Calculated properties

* ZrF4 (space group I41/amd): DFT-r2SCAN nearest-neighbour Zr–F distance 2.06 angstrom
* Ba3Mg2As4 (space group C2/m): r2SCAN+rVV10 distance between nearest arsenic atoms 2.49 angstrom, nearest-neighbour Mg–As distance 2.65 angstrom, nearest-neighbour Ba–As distance 3.28 angstrom
* europium yttrium sulfide (EuY<sub>4</sub>S<sub>5</sub>) (space group R-3m, rhombohedral): DFT-r2SCAN nearest-neighbour Y–S distance 2.76 angstrom, nearest-neighbour Eu–S distance 2.88 angstrom
* TiNb2Ga (space group P4/mmm): DFT-r2SCAN distance between nearest niobium atoms 2.75 angstrom, nearest-neighbour Ti–Ga distance 2.75 angstrom